## NbVS5 (P21/m)
HSE06+D3(BJ) results
calculated band gap: 0.00 eV

## Ge7Nb10 (P-31m, No. 162), (10-11) facet, 8.4 Å film
r²SCAN results
calculated band gap: 0.00 eV

## B2Ta2W (P4/mbm, No. 127), (100) facet, 9.1 Å film
HSE results
calculated band gap: 0.00 eV

## GaMoO4 (I4_1md, No. 109)
HSE results
calculated band gap: 2.02 eV

## Ge2SeSn2Te3 (Cm, No. 8)
TASK results
calculated band gap: 0.47 eV

## Al3CoNi (Imm2, No. 44), (010) facet, 5.5 Å film
GGA-PBEsol results
calculated band gap: 0.00 eV

## BaCaSn (Pnma, No. 62), (001) facet, 14.3 Å film
HSE03 results
calculated band gap: 0.55 eV

## AgAu2GaSc4 (R-3m, No. 166), (11-20) facet, 11.9 Å film
HSE results
calculated band gap: 0.00 eV

## Al4Cu2Ti (R3m, No. 160), (11-20) facet, 7.0 Å film
r²SCAN results
calculated band gap: 0.00 eV

## AlCoTa4 (P4/mcc, No. 124), (101) facet, 7.8 Å film
HISS results
calculated band gap: 0.00 eV

## Mo2O6W (P4_2/mnm, No. 136), (001) facet, 16.2 Å film
GGA-PBEsol results
calculated band gap: 0.00 eV

## C3HfMoTa2 (Cm, No. 8)
HSE results
calculated band gap: 0.00 eV

## BaZn2Al5 (Immm)
r²SCAN results
calculated band gap: 0.00 eV

## HfPt2S3Se3 (Cm, No. 8), nanosheet, 1 layer
SCAN+rVV10 results
calculated band gap: 1.00 eV

## AsCaMgSbSr (Cmc2_1, No. 36), (100) facet, 9.0 Å film
HSE results
calculated band gap: 1.15 eV

## Ir3Ru2Zn (P4/mmm, No. 123), (110) facet, 5.7 Å film
r²SCAN+SOC results
calculated band gap: 0.00 eV

## B2CoCr2 (P4/mbm, No. 127), (101) facet, 9.1 Å film
HSE results
calculated band gap: 0.00 eV

## N4TaZr4 (I4/m, No. 87), (001) facet, 4.6 Å film
HSE results
calculated band gap: 0.00 eV

## Br3CsK2 (Immm, No. 71)
HISS results
calculated band gap: 5.92 eV

## Ga5Rh2 (C2/c, No. 15), (001) facet, 10.7 Å film
HISS results
calculated band gap: 0.00 eV

## AlNi4 (Imma, No. 74), (001) facet, 11.9 Å film
GGA-PBEsol results
calculated band gap: 0.00 eV

## IrLaOSb (P4/nmm, No. 129), (100) facet, 6.3 Å film
HSE results
calculated band gap: 0.00 eV

## Cu2Ni3Ru (P3m1, No. 156), (11-20) facet, 5.1 Å film
GGA-PBEsol results
calculated band gap: 0.00 eV

## Ba2LaRh (P4/nmm), (100) surface, 6.1 Å film
HISS+SOC results
calculated band gap: 0.00 eV